Task: estimate the HSE06@PBE result for GaAl4P5 (Imm2).
Answer: calculated band gap 2.29 eV

Q: What does DFT (PBE) give for the neutral gallium vacancy (VGa) in In$_2$AlGaO$_6$ (R3, rhombohedral) (supercell size: 40 atoms)?
A: The total magnetization of the cell is 2.999 Bohr magnetons and the highest spin moment of any atom is 0.284 Bohr magnetons.

Q: What does DFT (PBE) give for Ga$_3$Al$_2$As$_5$ (Imm2, orthorhombic)?
A: The E$_f$ is -0.40 eV/atom.

Q: What does DFT (PBE) give for a neutral indium interstitial (In$_{i}$) in ScInGa$_2$Se$_6$ (P$\bar{3}$m1, trigonal) (supercell size: 40 atoms)?
A: The mean density of states in a window of roughly ±0.4 eV centred on E$_F$ is 0.185 states/eV per atom.

Q: What does DFT (PBE) give for SiGe (P3m1, trigonal)?
A: The calculated max. energy gap near E$_F$ is 0.505 eV and the calculated energy gap between occupied and unoccupied states is 0.505 eV.
As measured, Si0.5Ge0.5 (alloy, amorphous) has an optical gap of 1.43 eV (film, hydrogenated a-Si,Ge:H, about 50 at.% Ge, magnetron sputtered, Tauc plot).

Q: What does WC give for HfVO$_4$(100) (P$\bar{4}$2$_1$m, tetragonal) (9.3-Å-thick slab) (remark: doubtful)?
A: The work function Φ is 4.99 eV.

Q: What does DFT (PBE) give for substitutional nitrogen on the oxygen site (NO) in Ba$_2$ZrTiO$_6$ (Fm$\bar{3}$m, cubic) (8.33% N substitution)?
A: The total magnetization of the cell is 0.999 Bohr magnetons and the highest spin moment of any atom is 0.471 Bohr magnetons.

Task: estimate the PET-OMAD-S (machine-learned potential) result for ScPdZnAl (F-43m).
Answer: v$_L$ (polycrystal) 4.983 km s⁻¹, transverse acoustic velocity v$_T$ in polycrystalline form 2.357 km s⁻¹ and Debye temperature (elastic) 315.5 K